hexagonal Ni2 S1 Zr1 [P6_3/mmc]; DFT (PBE); ρ 7.18 g/cm³; formation energy with respect to competing phases 334 meV atom⁻¹; E_coh 5.21 eV per atom; electronic density of states at the Fermi level N(E_F) 0.08 per eV per atom
triclinic Cl12 Fe4 K3 [P1]; r²SCAN+U+rVV10; ρ 2.83 g/cm³; formation energy with respect to competing phases 48 meV atom⁻¹
orthorhombic neodymium cuprate [Cmce]; r2SCAN meta-GGA; ρ 7.55 g/cm³; formation energy with respect to competing phases 47 meV atom⁻¹ [expt.: Nd2CuO4 (tetragonal, I4/mmm): density = 7.3 g/cm³]
MoPt2-type VPt2 [Immm]; r2SCAN meta-GGA; ρ 16.79 g/cm³; formation energy with respect to competing phases -40 meV atom⁻¹; E_coh 5.96 eV per atom; electronic density of states at the Fermi level N(E_F) 0.55 per eV per atom
triclinic H4 Mn3 O8 [P1]; r²SCAN+rVV10; ρ 4.34 g/cm³; formation energy with respect to competing phases 63 meV atom⁻¹; E_coh 4.44 eV per atom
orthorhombic Ge1 Ta3 Te6 [Cmc2_1]; DFT (PBE); ρ 7.90 g/cm³; formation energy with respect to competing phases 2 meV atom⁻¹; E_coh 4.63 eV per atom; electronic density of states at the Fermi level N(E_F) 0.47 per eV per atom
orthorhombic Cd1 O6 Pt3 [Cmmm]; r2SCAN meta-GGA; ρ 11.23 g/cm³; formation energy with respect to competing phases -60 meV atom⁻¹; E_coh 4.35 eV per atom
cubic In3 S4 [Fd-3m], no spin; r2SCAN meta-GGA; ρ 4.66 g/cm³; E_coh 3.39 eV per atom; electronic density of states at the Fermi level N(E_F) 0.319 per eV per atom
rhombohedral sodium thioantimonite [R3c]; DFT (PBE); ρ 2.76 g/cm³; formation energy with respect to competing phases -23 meV atom⁻¹; E_coh 3.04 eV per atom
WS2 [P-3m1]; DFT (PBE); ρ 6.55 g/cm³; formation energy with respect to competing phases 295 meV atom⁻¹; E_coh 5.37 eV per atom; electronic density of states at the Fermi level N(E_F) 0.39 per eV per atom [expt.: WS2 (C7, P63/mmc): density = 7.5 g/cm³; WS2 (P63/mmc): cohesive energy = 5.71 eV per atom (heats of formation)]
rhombohedral Au3 I7 Mo3 Se7 [R3]; r2SCAN meta-GGA; ρ 4.68 g/cm³; E_coh 3.01 eV per atom
Ba3Mn9Sb2As6 [Imm2]; r²SCAN+rVV10; ρ 5.68 g/cm³; formation energy with respect to competing phases 28 meV atom⁻¹; E_coh 3.86 eV per atom